Simulation summary

formula, space group, theory, result
Y3Zn2Ge4, C2/m, DFT (r2SCAN), minimum zinc–germanium bond distance d_min 2.45 angstrom; minimum yttrium–germanium bond distance d_min 2.93 angstrom
C12H9BrCl3NO, P-1, r2SCAN+rVV10, minimum hydrogen–nitrogen bond distance d_min 1.01 angstrom; minimum hydrogen–oxygen bond distance d_min 1.01 angstrom; minimum carbon–hydrogen bond distance d_min 1.08 angstrom; minimum carbon–oxygen bond distance d_min 1.34 angstrom; d_NN(C–C) 1.38 angstrom; minimum carbon–chlorine bond distance d_min 1.72 angstrom